First-principles data

Task: estimate the r2SCAN+U result for Cd2VSbO6 (space group P21/c) (remark: the magnetic order is undecided).
Answer: largest atomic magnetic moment 1.55 μB, saturation magnetization 0.20 T and energetic preference for ferromagnetism over the lowest-lying alternative ordering 1 meV per magnetic atom

Task: estimate the r2SCAN result for NaCaCo2N2 (space group P42/nnm).
Answer: largest atomic magnetic moment 1.67 μB, saturation magnetization 0.00 T, unsigned degree of spin polarisation at E$_{F}$ 0.00 % and energetic preference for ferromagnetism over the lowest-lying alternative ordering -283 meV per magnetic atom

Task: estimate the r2SCAN+U+rVV10 result for orthorhombic Bi1 Co1 O6 Y1 (space group Pna2$_{1}$).
Answer: largest atomic magnetic moment 0.92 μB, saturation magnetization 0.00 T and energetic preference for ferromagnetism over the lowest-lying alternative ordering -4 meV per magnetic atom

Task: estimate the r2SCAN result for CoPd17Ge3Si6 (space group Amm2).
Answer: largest atomic magnetic moment 1.96 μB and unsigned degree of spin polarisation at E$_{F}$ 0.00 %

Task: estimate the r2SCAN result for triclinic Al1 Ba2 Mn1 N3 (space group P$\bar{1}$).
Answer: largest atomic magnetic moment 2.16 μB, saturation magnetization 0.00 T and energetic preference for ferromagnetism over the lowest-lying alternative ordering -118 meV per magnetic atom

Q: What does r2SCAN+U give for ZrV2O6 (space group C2/c) (remark: the magnetic order is undecided)?
A: The largest atomic magnetic moment is 0.77 μB, the saturation magnetization is 0.25 T and the energetic preference for ferromagnetism over the lowest-lying alternative ordering is 1 meV per magnetic atom.

Q: What does PBEsol give for cubic Cu1 S4 V2 (space group F$\bar{4}$3m) (remark: the magnetic order is undecided)?
A: The largest atomic magnetic moment is 0.32 μB, the saturation magnetization is 0.00 T and the unsigned degree of spin polarisation at E$_{F}$ is 0.00 %.

Task: estimate the r2SCAN result for Heusler Cu$_{2}$CoSn.
Answer: largest atomic magnetic moment 1.86 μB, saturation magnetization 0.00 T, unsigned degree of spin polarisation at E$_{F}$ 0.00 % and energetic preference for ferromagnetism over the lowest-lying alternative ordering -28 meV per magnetic atom

Q: What does r2SCAN+U+rVV10 give for orthorhombic F7 Fe1 Zr1 (space group Fddd)?
A: The largest atomic magnetic moment is 4.07 μB, the saturation magnetization is 0.00 T and the energetic preference for ferromagnetism over the lowest-lying alternative ordering is -2 meV per magnetic atom.

Q: What does r2SCAN+U give for CuMoO$_{4}$-III?
A: The largest atomic magnetic moment is 0.72 μB, the saturation magnetization is 0.00 T and the energetic preference for ferromagnetism over the lowest-lying alternative ordering is -12 meV per magnetic atom.

Q: What does r2SCAN+rVV10 give for BiCu4O4 (space group C2/m)?
A: The largest atomic magnetic moment is 0.61 μB, the saturation magnetization is 0.00 T and the energetic preference for ferromagnetism over the lowest-lying alternative ordering is -15 meV per magnetic atom.

Q: What does r2SCAN give for rhombohedral Co3 La4 Ru1 (space group R$\bar{3}$m)?
A: The largest atomic magnetic moment is 1.58 μB, the saturation magnetization is 0.00 T, the unsigned degree of spin polarisation at E$_{F}$ is 0.00 % and the energetic preference for ferromagnetism over the lowest-lying alternative ordering is -6 meV per magnetic atom.